Compound, Case, Theory, Remark, Electromechanical coupling kt² [%]
wurtzite GaN with Zn on 4.17% of the cation sites and Zr on 4.17% of the cation sites, "stress-free, one quasi-random Ga44Zn2Zr2N48 cell", HSE06 hybrid DFT, not checked against measurements, 2.2
wurtzite AlN containing 33.3 at.% yttrium relative to total cations, "(0001) layer biaxially strained by -3%, one Al₃₂Y₁₆N₄₈ quasirandom cell, no configurational averaging", DFT (PBEsol), the same calculation in r2SCAN+rVV10 missed its lab check, 6.2
wurtzite GaN containing 16.7 at.% boron relative to total cations, "(0001) layer biaxially strained by -3%, one Ga₄₀B₈N₄₈ quasirandom cell, no configurational averaging", DFT-LDA, not checked against measurements, 0.1
wurtzite AlN with Zn on 16.7% of the cation sites and Si on 16.7% of the cation sites, "(0001) film at -1% biaxial strain, one quasi-random Al32Zn8Si8N48 cell", DFT (PBEsol), the same calculation in r2SCAN+rVV10 missed its lab check, 3.3
wurtzite GaN containing 41.7 at.% scandium relative to total cations, "no applied stress, one SQS realization with cell contents Ga₂₈Sc₂₀N₄₈", HSE06 hybrid DFT, not checked against measurements, 12.4
wurtzite ZnO containing 50 at.% magnesium relative to total cations, "(0001) layer biaxially strained by -2%, one Zn₂₄Mg₂₄O₄₈ quasirandom cell, no configurational averaging", r2SCAN+rVV10, not checked against measurements, 9.0
wurtzite AlN with Zn on 16.7% of the cation sites and Hf on 16.7% of the cation sites, "(0001) film at -1% biaxial strain, one quasi-random Al32Zn8Hf8N48 cell", r2SCAN meta-GGA, the same calculation in r2SCAN+rVV10 missed its lab check, 9.0
wurtzite AlN with Sc on 50% of the cation sites, "(0001) film at -1% biaxial strain, one quasi-random Al24Sc24N48 cell", r2SCAN+rVV10, this method missed its lab check, 36.5